{"formula": "V_O defect in the interface region of a-HfO₂ on a-SiO₂", "case": "1.2 Å into the amorphous HfO2 from interface 1, total charge 0, reaction: the O vacancy + H2 → 2 H on its cations", "xc": "RPBE + transition-state theory with a kT/h prefactor", "remark": "one path at one site in one model; the H2 is bound to the site; not checked against measurements", "log10 of the ZPE-corrected reverse rate constant in s⁻¹ at 125 °C": -8.7, "log10 of the ZPE-corrected reverse rate constant in s⁻¹ at 400 °C": 0.4}
{"formula": "ordinary oxygen site in the vicinity of the interface of amorphous HfO₂ on amorphous InGaZnO₄", "case": "3.1 Å into the amorphous HfO2 from interface 1, total charge +1, reaction: O-H → H on another O, sought towards the channel's middle", "xc": "HSE06 + transition-state theory with a kT/h prefactor", "remark": "one path at one site in one model; not checked against measurements", "log10 of the ZPE-corrected reverse rate constant in s⁻¹ at 125 °C": 7.2, "log10 of the ZPE-corrected reverse rate constant in s⁻¹ at 400 °C": 9.8}
{"formula": "an O vacancy near the interface of amorphous Al2O3 on amorphous InGaZnO4", "case": "1.2 Å into the amorphous Al2O3 from interface 1, total charge +1, reaction: H in the O vacancy → the vacancy + H on a nearby anion", "xc": "HSE06 + transition-state theory with a kT/h prefactor", "remark": "one path at one site in one model; the products have a lower arrangement; not checked against measurements", "log10 of the ZPE-corrected reverse rate constant in s⁻¹ at 125 °C": 3.2, "log10 of the ZPE-corrected reverse rate constant in s⁻¹ at 400 °C": 7.4}
{"formula": "an N dangling bond (backed by two Si) near the interface of Si3N4 on the polar faces of GaN", "case": "4.8 Å into the amorphous Si3N4 from interface 2, the N face, (000-1), of GaN against Si3N4, total charge 0, reaction: N• + H2 → N-H + H", "xc": "r2SCAN+rVV10 + transition-state theory with a kT/h prefactor", "remark": "one path at one site in one model; not checked against measurements", "log10 of the ZPE-corrected reverse rate constant in s⁻¹ at 125 °C": 7.3, "log10 of the ZPE-corrected reverse rate constant in s⁻¹ at 400 °C": 9.9}
{"formula": "SiO₂ on Si₀.₇₅Ge₀.₂₅(001) with the in-plane lattice parameter of the Si₀.₇₅Ge₀.₂₅ fixed to that of Si", "case": "Si dangling bond (backed by two Si and one Ge, a model of the Pb1 centre) near the interface, 1.0 Å into the Si0.75Ge0.25 from interface 1, total charge 0, reaction: Si-H + HF → Si-F + H2", "xc": "RPBE + transition-state theory with a kT/h prefactor", "remark": "one path at one site in one model; the products have a lower arrangement; not checked against measurements", "log10 of the ZPE-corrected reverse rate constant in s⁻¹ at 125 °C": -2.2, "log10 of the ZPE-corrected reverse rate constant in s⁻¹ at 400 °C": 4.2}
{"formula": "O vacancy in the near-interface region of amorphous Al₂O₃ on (001)-oriented bixbyite In₂O₃", "case": "1.2 Å into the amorphous Al2O3 from interface 1, total charge 0, reaction: the O vacancy + H2 → 2 H on its cations", "xc": "r2SCAN+rVV10 + transition-state theory with a kT/h prefactor", "remark": "one path at one site in one model; an end point may not be fully relaxed; a lower spin state wasn't relaxed; not checked against measurements", "log10 of the ZPE-corrected reverse rate constant in s⁻¹ at 125 °C": 0.6, "log10 of the ZPE-corrected reverse rate constant in s⁻¹ at 400 °C": 5.8}
{"formula": "a Si dangling bond (backed by two Ge and one O) near the interface of HfO2/SiO2 on Si0.75Ge0.25(001) strained to Si", "case": "0.4 Å into the Si0.75Ge0.25 from interface 4, the lower (001) face of Si0.75Ge0.25 against SiO2, total charge 0, reaction: Si-H + H′2 → Si-H′ + HH′", "xc": "HISS + transition-state theory with a kT/h prefactor", "remark": "one path at one site in one model; the same calculation in HSE06 missed its lab check", "log10 of the ZPE-corrected reverse rate constant in s⁻¹ at 125 °C": -18.4, "log10 of the ZPE-corrected reverse rate constant in s⁻¹ at 400 °C": -5.4}
{"formula": "Si•(O₂Si) dangling bond near the Si(110)/SiO₂ boundary", "case": "1.4 Å into the amorphous SiO2 from interface 1, total charge -1, reaction: Si-H + H in a bond of the channel → bare Si + H2", "xc": "r2SCAN + transition-state theory with a kT/h prefactor", "remark": "one path at one site in one model; the bonds that change differ from those named; the products have a lower arrangement; the same calculation in HSE06 missed its lab check", "log10 of the ZPE-corrected reverse rate constant in s⁻¹ at 125 °C": 7.6, "log10 of the ZPE-corrected reverse rate constant in s⁻¹ at 400 °C": 10.0}
{"formula": "a Si dangling bond (backed by three Si) near the interface of HfO2/SiO2 on Si(001)", "case": "0.6 Å into the Si from interface 4, the lower (001) face of Si against SiO2, total charge 0, reaction: Si-H + H2O → Si-OH + H2", "xc": "RPBE + transition-state theory with a kT/h prefactor", "remark": "one path at one site in one model; an end point may not be fully relaxed; the products have a lower arrangement; not checked against measurements", "log10 of the ZPE-corrected reverse rate constant in s⁻¹ at 125 °C": -6.7, "log10 of the ZPE-corrected reverse rate constant in s⁻¹ at 400 °C": 1.6}
{"formula": "V_O defect in the interface region of GeO₂ on Ge(001)", "case": "0.6 Å into the amorphous GeO2 from interface 1, total charge +1, reaction: among the atoms of Ge-H-Ge, a step that breaks Ge-H and forms Ge-Ge and O-H", "xc": "HSE06 + transition-state theory with a kT/h prefactor", "remark": "one path at one site in one model; a more direct path may be much lower; an end point may not be fully relaxed; may include a change elsewhere in the stack; more than one step, with one saddle converged; the path dips below its end; the products have a lower arrangement; not checked against measurements", "log10 of the ZPE-corrected reverse rate constant in s⁻¹ at 125 °C": 1.1, "log10 of the ZPE-corrected reverse rate constant in s⁻¹ at 400 °C": 6.2}
{"formula": "a regular O atom near the interface of amorphous Al2O3 on β-Ga2O3(-201)", "case": "2.6 Å into the amorphous Al2O3 from interface 2, total charge +1, reaction: O-H → H on another O, sought towards the channel's middle", "xc": "r2SCAN + transition-state theory with a kT/h prefactor", "remark": "one path at one site in one model; the products have a lower arrangement; not checked against measurements", "log10 of the ZPE-corrected reverse rate constant in s⁻¹ at 125 °C": 4.3, "log10 of the ZPE-corrected reverse rate constant in s⁻¹ at 400 °C": 8.1}
{"formula": "V_O defect in the interface region of a-Al₂O₃ on a-In₃GaZn₂O₈", "case": "2.6 Å into the amorphous In3GaZn2O8 from interface 1, total charge 0, reaction: the O vacancy + H2 → 2 H on its cations", "xc": "r2SCAN + transition-state theory with a kT/h prefactor", "remark": "one path at one site in one model; not checked against measurements", "log10 of the ZPE-corrected reverse rate constant in s⁻¹ at 125 °C": 1.9, "log10 of the ZPE-corrected reverse rate constant in s⁻¹ at 400 °C": 6.7}
{"formula": "two-Si-backed N dangling-bond trap near the Si₃N₄-on-Si(001) interface", "case": "3.1 Å into the amorphous Si3N4 from interface 1, total charge 0, reaction: N• + H2 → N-H + H", "xc": "r2SCAN + transition-state theory with a kT/h prefactor", "remark": "one path at one site in one model; the products have a lower arrangement; not checked against measurements", "log10 of the ZPE-corrected reverse rate constant in s⁻¹ at 125 °C": 7.5, "log10 of the ZPE-corrected reverse rate constant in s⁻¹ at 400 °C": 9.9}
{"formula": "V_O defect in the interface region of a-HfO₂ on a-InGa₃Zn₂O₈", "case": "2.0 Å into the amorphous HfO2 from interface 1, total charge +1, reaction: H in the O vacancy → the vacancy + H on a nearby anion", "xc": "HISS + transition-state theory with a kT/h prefactor", "remark": "one path at one site in one model; may include a change elsewhere in the stack; the products have a lower arrangement; not checked against measurements", "log10 of the ZPE-corrected reverse rate constant in s⁻¹ at 125 °C": 10.9, "log10 of the ZPE-corrected reverse rate constant in s⁻¹ at 400 °C": 11.9}
{"formula": "V_O defect in the interface region of a-Al₂O₃ on a-InGa₃Zn₂O₈", "case": "2.0 Å into the amorphous Al2O3 from interface 1, total charge +1, reaction: H in the O vacancy → the vacancy + H on a nearby anion", "xc": "HSE06 + transition-state theory with a kT/h prefactor", "remark": "one path at one site in one model; the products have a lower arrangement; not checked against measurements", "log10 of the ZPE-corrected reverse rate constant in s⁻¹ at 125 °C": 2.9, "log10 of the ZPE-corrected reverse rate constant in s⁻¹ at 400 °C": 7.2}
{"formula": "Si dangling bond back-bonded to three C atoms near the interface of SiO₂ on the polar (0001) and (000-1) faces of 4H-SiC", "case": "0.8 Å into the 4H-SiC from interface 1, the Si face, (0001), of 4H-SiC against SiO2, total charge 0, reaction: Si• + NH3 → Si-NH2 + H", "xc": "LC-ωPBE + transition-state theory with a kT/h prefactor", "remark": "one path at one site in one model; an end point may not be fully relaxed; more than one step, with one saddle converged; not checked against measurements", "log10 of the ZPE-corrected reverse rate constant in s⁻¹ at 125 °C": 6.5, "log10 of the ZPE-corrected reverse rate constant in s⁻¹ at 400 °C": 9.4}
{"formula": "Ge dangling bond backed by two Si and one Ge near the interface of SiO₂ on relaxed Si₀.₂₅Ge₀.₇₅(001)", "case": "0.9 Å into the Si0.25Ge0.75 from interface 1, total charge 0, reaction: Ge-H → bare Ge + H in a nearby bond", "xc": "HSE06 + transition-state theory with a kT/h prefactor", "remark": "one path at one site in one model; the products have a lower arrangement; this method missed its lab check", "log10 of the ZPE-corrected reverse rate constant in s⁻¹ at 125 °C": 8.8, "log10 of the ZPE-corrected reverse rate constant in s⁻¹ at 400 °C": 10.7}
{"formula": "normal Hf-O bond near the interface of a-HfO₂ on a-Al₂O₃", "case": "1.3 Å into the amorphous HfO2 from interface 1, total charge 0, reaction: Hf-O + H2 → Hf-H + H-O", "xc": "r2SCAN + transition-state theory with a kT/h prefactor", "remark": "one path at one site in one model; the bonds that change differ from those named; not checked against measurements", "log10 of the ZPE-corrected reverse rate constant in s⁻¹ at 125 °C": 4.9, "log10 of the ZPE-corrected reverse rate constant in s⁻¹ at 400 °C": 8.4}
{"formula": "Ga dangling bond backed by two As atoms and one O atom near the Al₂O₃ interface with the cation-terminated (001) face of In₀.₅Ga₀.₅As", "case": "0.5 Å into the In0.5Ga0.5As from interface 2, the lower cation-terminated (001) face of In0.5Ga0.5As against Al2O3, total charge 0, reaction: Ga-H + H2O → Ga-OH + H2", "xc": "RPBE + transition-state theory with a kT/h prefactor", "remark": "one path at one site in one model; an end point may not be fully relaxed; more than one step, with one saddle converged; the path dips below its end; the products have a lower arrangement; not checked against measurements", "log10 of the ZPE-corrected reverse rate constant in s⁻¹ at 125 °C": 6.9, "log10 of the ZPE-corrected reverse rate constant in s⁻¹ at 400 °C": 9.6}
{"formula": "Si₄O₅N₂ on (001) silicon", "case": "Si dangling bond (backed by three Si, a model of the Pb1 centre) near the interface, 1.0 Å into the Si from interface 2, total charge 0, reaction: Si• + H2O → Si-OH + H", "xc": "LC-ωPBE + transition-state theory with a kT/h prefactor", "remark": "one path at one site in one model; the bonds that change differ from those named; the released atom ends up bonded, not free; not checked against measurements", "log10 of the ZPE-corrected reverse rate constant in s⁻¹ at 125 °C": 7.6, "log10 of the ZPE-corrected reverse rate constant in s⁻¹ at 400 °C": 10.0}
{"formula": "a Ga dangling bond (backed by three N) near the interface of SiO2 on the polar faces of GaN", "case": "0.7 Å into the GaN from interface 1, the Ga face, (0001), of GaN against SiO2, total charge 0, reaction: Ga• + H2 → Ga-H + H", "xc": "HSE06 + transition-state theory with a kT/h prefactor", "remark": "one path at one site in one model; the released atom ends up bonded, not free; more than one step, with one saddle converged; not checked against measurements", "log10 of the ZPE-corrected reverse rate constant in s⁻¹ at 125 °C": 7.4, "log10 of the ZPE-corrected reverse rate constant in s⁻¹ at 400 °C": 9.9}
{"formula": "a regular O atom near the interface of amorphous SiO2 on amorphous InGaZnO4", "case": "2.2 Å into the amorphous InGaZnO4 from interface 2, total charge +1, reaction: O-H → H on another O, sought towards the channel's middle", "xc": "HISS + transition-state theory with a kT/h prefactor", "remark": "one path at one site in one model; the products have a lower arrangement; not checked against measurements", "log10 of the ZPE-corrected reverse rate constant in s⁻¹ at 125 °C": 7.4, "log10 of the ZPE-corrected reverse rate constant in s⁻¹ at 400 °C": 9.9}
{"formula": "regular Hf-O bond near the interface of HfO2 on Si(001)", "case": "1.7 Å into the amorphous HfO2 from interface 1, the upper (001) face of Si against HfO2, total charge 0, reaction: among the atoms of Hf-O + H2, a step that breaks Si-O and H-H and forms Si-H, O-Hf and O-H", "xc": "RPBE + transition-state theory with a kT/h prefactor", "remark": "one path at one site in one model; a more direct path may be much lower; an end point may not be fully relaxed; more than one step, with one saddle converged; not checked against measurements", "log10 of the ZPE-corrected reverse rate constant in s⁻¹ at 125 °C": 2.3, "log10 of the ZPE-corrected reverse rate constant in s⁻¹ at 400 °C": 6.9}
{"formula": "V_O defect in the interface region of a-Al₂O₃ on a-SiO₂", "case": "0.5 Å into the amorphous SiO2 from interface 1, total charge +1, reaction: H in the O vacancy → the vacancy + H on a nearby anion", "xc": "HSE06 + transition-state theory with a kT/h prefactor", "remark": "one path at one site in one model; more than one step, with one saddle converged; the products have a lower arrangement; not checked against measurements", "log10 of the ZPE-corrected reverse rate constant in s⁻¹ at 125 °C": 9.5, "log10 of the ZPE-corrected reverse rate constant in s⁻¹ at 400 °C": 11.1}